First-principles data

An O atom (bonded to 2 In, 1 Ga and 1 Zn at 1.81 to 2.42 Å) in amorphous InGaZnO4 of low density (5.53 g/cm³) (defect-free, quenched sample 5) was studied in r2SCAN with semicore states (remark: such values missed their lab check; a learned potential made the glass), where its ¹⁷O NMR quadrupolar coupling parameter C_Q equals 2.33 MHz.